## amorphous 5:1:3 indium-gallium-zinc oxide, In atom (bonded to 5 O at 2.06 to 2.30 Å), non-defective cell, melt-quench realization 1
HSE06 on r²SCAN geometries results
remark: such values missed their lab check, which had only other elements; a learned potential made the glass
quadrupole coupling C_Q of ¹¹⁵In: -244 MHz

## clean (110) surface of molybdenum, surface Mo atom (bonded to 10 Mo, and to F of the adsorbate; 0.1 Å above the adsorbate-free surface's top heavy atom) beside intact adsorbed HF, surface coverage 0.89 nm⁻²
PBEsol ΔSCF on r²SCAN+rVV10 geometries results
remark: its lab check passed, but had no case like this; at best metastable, as a reacted form is lower
core-level Mo 3d5/2 binding energy (from the Fermi level, calibrated to one measured line): 227.81 eV
core-level Mo 3d5/2 binding-energy shift (relative to the substrate's own line): -0.08 eV

## PF/Ir(111)
optB88-vdW//rev-vdW-DF2 results
remark: the same calculation in rev-vdW-DF2 missed its lab check
formation energy (against HF(g), PH3(g) and H2(g)): -2.61 eV

## Ge_Te point defect in suspended monolayer 2H-MoTe$_{2}$
HSE results
remark: not checked against measurements
formation energy when neutral (from diamond-structure Ge and solid Te): 1.66 eV

## clean amorphous InGaZnO$_{4}$ surface, etch step CCl4(g) → CCl3 (on 1 Ga and 1 O) + Cl (on 2 Zn) (CCl4 breaking its C-Cl bond), 1.16 nm² slab cell
rev-vdW-DF2//r²SCAN+rVV10 results
remark: not checked against measurements; one patch of a glass that a learned potential made; the saddle may be that of another motion
activation barrier (from the adsorbed state): 0.40 eV
transition-state energy (relative to the separated reactants): -0.39 eV
reverse barrier: 2.21 eV
overall barrier (largest rise from any state to a later one): 0.40 eV

## atomic H/InP(110), clean surface, coverage of 0.68 nm⁻²
r²SCAN+rVV10 results
deformation energy of the surface: 1.25 eV
interaction energy of the deformed adsorbate and surface: -3.33 eV
nonlocal dispersion term of the adsorption energy: -0.01 eV
zero-point energy change on adsorption: 0.22 eV
highest harmonic wavenumber of the adsorbate: 2351 cm-1

## aqueous reaction with reactants B(OH)$_{3}$ and H$_{2}$O$_{2}$ and products H$_{2}$O and B(OH)$_{2}$(OOH), pure water as a continuum only, non-dissociated solutes at 1 mol/L
LC-ωPBE-D3(BJ)/SMD//B3LYP-D4 results
remark: checked against only a few measurements
Gibbs energy of reaction at 25 °C: 18.3 kJ/mol

## oxygen vacancy in amorphous indium–gallium–zinc oxide (In:Ga:Zn atomic ratio 2:1:1), 171-atom supercell, sample 7
HSE06 (relaxed in HSE06) + transition-state theory with r²SCAN prefactors results
remark: a learned potential made the glass; not checked against measurements; corrected for the glass's own relaxation
activation energy of the defect's diffusivity (charge +2, 100 to 400 °C): 1.20 eV
log10 of the diffusivity's Arrhenius prefactor in cm²/s (charge +2, 100 to 400 °C): -1.9

## the aqueous cleavage of the Si-Si bond of SiH3-SiH3 (a cluster model of silicon) by OH⁻, 3 further explicit waters, etchant at 1 mol/L, associative path
ωB97M-V/SMD//B3LYP-D4 results
remark: this method missed its lab check
electronic energy of the product complex relative to the separated reactants: -128.4 kJ/mol

## the gas-phase ion-pair formation e⁻ + GaHEt → GaH⁻ + C2H5⁺ + e⁻
CCSD(T)//ωB97X-D3(BJ) results
remark: not checked against measurements
thermochemical threshold energy at 0 K: 9.22 eV

## polar orthorhombic (Pca21) Hf$_{0.5}$Zr$_{0.5}$O$_{2}$ with Gd on 3.12% of the cation sites and Ta on 3.12% of the cation sites, zero pressure, single Hf$_{15}$Zr$_{15}$GdTaO$_{64}$ SQS realization, uniform (no nucleation or domain walls) switching through the tetragonal phase
GGA-PBEsol results
remark: not checked against measurements
switching barrier: 54.0 meV per formula unit
energy of the reversed state relative to the start, with the dopants left in place: -1.4 meV per formula unit
spontaneous polarization (half the charge switched along c): 54.0 μC/cm²

## chlorine-terminated Si(111) surface, reaction GeH4(g) + Cl* → GeH3* + HCl(g) (exchange with a surface group; the two bonds swap partners) at a surface Si atom, A$_{cell}$ = 1.15 nm²
transition-state theory on RPBE//r²SCAN+rVV10 results
remark: not checked against measurements
log10 of the rate of crossing the barrier in s⁻¹ (from the gas at 1 Torr, per free site, 400 °C): -27.2
log10 of the rate of crossing the barrier in s⁻¹ (from the gas at 1 Torr, per free site, 600 °C): -20.2
log10 of the rate of crossing the barrier in s⁻¹ (from the gas at 1 Torr, per free site, 800 °C): -15.7
log10 of the rate of crossing the barrier in s⁻¹ (from the gas at 1 Torr, per free site, 1000 °C): -12.7

## bare tungsten(110), reaction imidazole → C3H3N2* + H* (by C-H scission), cell footprint 1.13 nm², gas pressure set to 10 Pa
transition-state theory on rev-vdW-DF2//r²SCAN+rVV10 results
remark: this method missed its lab check on sticking probabilities; a lower path may exist; assumes that the H is carried off
log10 of the net rate per site in s⁻¹, ignoring competing reactions (150 °C): 2.5
log10 of the net rate per site in s⁻¹, ignoring competing reactions (250 °C): 4.2
log10 of the net rate per site in s⁻¹, ignoring competing reactions (350 °C): 4.4
log10 of the net rate per site in s⁻¹, ignoring competing reactions (450 °C): 4.4

## GaN (P6$_{3}$mc, hexagonal), Ge_N at the (0001) extrinsic stacking fault, charge state -1
HSE06 on r²SCAN geometries results
remark: not checked against measurements
segregation energy (on the site nearest the fault plane, negative if bound, from the side of the polar fault on which the guest's energy is lower): -0.043 eV
segregation energy (on the lowest site near the fault, negative if bound, from the side of the polar fault on which the guest's energy is lower): -0.070 eV

## gaseous ReO2(OMe), name: methoxodioxorhenium
B2GP-PLYP-D3(BJ)//ωB97X-D3(BJ) results
remark: not checked against measurements; spin-contaminated
vertical ionization energy: 9.33 eV

## sinoite (Si$_{2}$N$_{2}$O), N-on-O antisite defect (N$_{\mathrm{O}}$), charge +1, spin 1, about Cs symmetry, nucleus: Si with 4 N at 1.69 to 1.77 Å, 1.77 Å from the atom with the most spin, mean of 2 alike
r²SCAN on HSE06 geometries results
remark: HSE06, which gave the structure, may spread the hole too far
net spin on the atom (in its Voronoi cell): -0.020 electrons

## substitutional F_O in a TiN(111)/o-Hf$_{0.5}$Zr$_{0.5}$O$_{2}$/TiN(111) stack, 6.3×10¹³ defects/cm² in orthorhombic Hf$_{0.5}$Zr$_{0.5}$O$_{2}$, on sites bonded to 2 Hf and 1 Zr, 8.6 Å from the electrode's outermost atomic layer at interface 2
HSE results
remark: one site in one model; run without spin; not checked against measurements
formation energy at the electrode's Fermi level (against F2 molecules and O2 molecules): 0.97 eV

## alpha-quartz SiO2 (P3221), C on Si's site next to interstitial Na, charge 0, C1 symmetry, local vibrational mode: the highest of 2, mainly a stretch of O-C
r²SCAN results
remark: its lab check passed, but had no case like this
harmonic wavenumber: 1347 cm-1
harmonic wavenumber (¹³C in place of ¹²C at the defect's C): 1326 cm-1
harmonic wavenumber (¹⁸O in place of ¹⁶O at an O 1.32 Å from the defect's C): 1315 cm-1

## gaseous ZrMe(OMe), name: methoxo(methyl)zirconium
binary-encounter-Bethe (BEB) theory on Hartree-Fock orbitals with an ωB97M-V threshold results
remark: not checked against measurements; Hartree-Fock's electronic state may differ from DFT's; a ground state's spin is unsure
total electron-impact ionization cross section at 50 eV: 12.5 Å²
total electron-impact ionization cross section at 70 eV: 12.9 Å²
total electron-impact ionization cross section at 100 eV: 12.5 Å²
total electron-impact ionization cross section at 200 eV: 9.80 Å²
total electron-impact ionization cross section at 500 eV: 5.74 Å²
total electron-impact ionization cross section at 1000 eV: 3.48 Å²

## fragmentation of surface-bound Mo(C$_{6}$H$_{6}$)(NH$_{2}$) into surface-bound Mo(C$_{6}$H$_{6}$) and NH$_{2}$ on the (001) face of beta-Mo$_{2}$N terminated by molybdenum and nitrogen
harmonic transition-state theory on rev-vdW-DF2 results
remark: this method missed its lab check on barriers
log10 of the forward rate constant in s⁻¹ (200 °C): 5.6
log10 of the forward rate constant in s⁻¹ (300 °C): 6.9
log10 of the forward rate constant in s⁻¹ (400 °C): 7.8
log10 of the backward rate constant in s⁻¹ (300 °C, per site at unit coverages): 9.0

## dissociation of adsorbed SiBr$_{2}$I into SiBrI* and Br* on Si-terminated Mo$_{3}$Si(110)
optB88-vdW//rev-vdW-DF2 results
remark: not checked against measurements
reaction energy (each species adsorbed separately): 0.10 eV

## gaseous WS2⁻, quartet, anion of: tungsten disulfide
r²SCAN-D4//ωB97X-D3(BJ) results
remark: the doublet is spin-contaminated, so the true gap may differ much
electronic energy of the doublet relative to the quartet: 0.23 eV

## transition state in the aqueous cleavage of the Ta-O bond of TaO(OH)2-OTaO(OH)2 (a cluster model of Ta2O5) by acid hydrolysis with H3O⁺, 2 further explicit waters, etchant at 1 mol/L, hydrolysis; at this point: Ta-O breaks
ωB97M-V/SMD//B3LYP-D4 results
intrinsic atomic orbital charge on the central Ta: 2.07 e
intrinsic atomic orbital charge on the leaving O: -0.79 e

## RhCp(CO) adsorbed on Rh(211)
rev-vdW-DF2 results
remark: this method missed its lab check; some starts fell apart, so it may be short-lived
formation energy (against Rh(s), CH4(g), H2O(g) and H2(g)): 4.49 eV